Computed values

When orthorhombic P<sub>2</sub>Sc<sub>3</sub>Se in Immm is calculated with HSE, the density of states within about 0.2 eV of the Fermi level is 0.234 states/eV per atom.

When CaNi3Al2 in P6/mmm is calculated with r²SCAN (remark: doubtful), the density of states within about 0.2 eV of the Fermi level is 0.379 states/eV per atom.

We ran r²SCAN on cubic MgSiZn in F-43m and found that its density is 3.701 g/cm³, its mean distance to the nearest neighbour is 2.579 Å, its lattice constant a is 5.957 Å and its mean distance from the Si site to its 4 nearest neighbours is 2.579 Å.

We ran HISS on NbNi8 in I4/mmm (remark: doubtful: the cell isn't fully relaxed) and found that its volume is 12 Å³/atom.